Computed values

Within EAM (force field), the (110) surface of NiPtCo₄ (Pmm2, #25) (6.2 Å thick) is found to have a surface energy of 2.14 J/m2.